Calculated properties

compound & space group & system & theory & remark & result \\
\hline
Ca8Ga2Al (2 0 1) & C2/m & Ca-terminated, with 2 Ca beneath & r²SCAN & - & E_vac − EF 2.43 eV \\
SrSe2O5 (0 1 0) & P-1 & O-terminated, with O and O beneath, from the bulk band edges & r²SCAN & - & E_vac − E_VBM 7.40 eV \\
YMg2Ni9 (10-11) & R-3m & terminated by a half-occupied layer of Y, with Ni beneath & r²SCAN & - & mean of the two principal surface stresses (tension positive) 1.5 N/m \\
normal spinel Mg2TiO4 & - & Mg_i & r2SCAN with HSE06 band edges & further charges may be stable & number of singly occupied orbitals in the +2 charge state 0.00; number of singly occupied orbitals in the +1 charge state 1; number of singly occupied orbitals in the 0 charge state 2 \\
SrTiO3 & Imma & Va_O, at (0.25, 0.51, 0.25), Wyckoff 8g, synthesis conditions most conducive to this defect & r2SCAN with HSE06 band edges & further charges may be stable; By its imaginary polar vibration the perfect crystal would distort at 0 K, and these numbers are for the undistorted form & formation energy ΔEf with the Fermi level at the center of the bandgap -3.06 eV \\
BiRhS & P213 & Rh vacancy & r2SCAN with HSE06 band edges & further charges may be stable & ZPL energy for hole capture by the -2 charge state 0.58 eV; lattice relaxation energy for hole capture by the -2 charge state 0.04 eV; PL band maximum ħω_max for radiative capture of a VBM hole in charge state -2 0.54 eV; luminescence band width at 300 K for capture of a hole by the defect with charge -2 0.10 eV \\
SrCa2BiN & P4/mmm & Li_Sr & r2SCAN+rVV10 with HSE06 band edges & - & (-/0) acceptor level above the valence band 0.00 eV; (-/0) acceptor level below the conduction band 0.83 eV \\
Pr2(HPO3)3·H2O & P2_1/c & - & r²SCAN & 4f levels left out & calculated smallest valence-to-conduction band separation at the same k-point 6.26 eV \\
3C-SiC & - & Sb_C & DD-RSH-CAM & further charges may be stable & (0/+) donor level below the conduction band 0.04 eV \\
YAgMgF6 & P4_2nm & Va_F, 4c (0.17, 0.17, 0.51) & r2SCAN with HSE06 band edges & further charges may be stable & (-/+) transition level above the valence band 2.86 eV; (-/+) transition level below the conduction band 2.07 eV \\
ZrAuGa & P-6m2 & - & r²SCAN & - & volume 18.5 Å³ per atom \\
SrAu4Cd2 (2 1 1) & I4/mmm & Au-terminated, with Cd beneath & r²SCAN & - & outward relaxation of surface Au atoms relative to the slab center -0.37 Å \\